Calculated properties

An As substitutional on Zn (As_Zn) in zinc monoxide (charge +2, spin 1/2, about C3v symmetry, nucleus: O with 1 As at 1.86 Å and 3 Zn at 2.09 to 2.14 Å, 1.86 Å from the atom with the most spin, mean of 3 alike) was studied in hybrid DFT (HSE06) (remark: this charge is never the stable one), where its net p spin on the atom (in its PAW sphere) equals 0.132 electrons.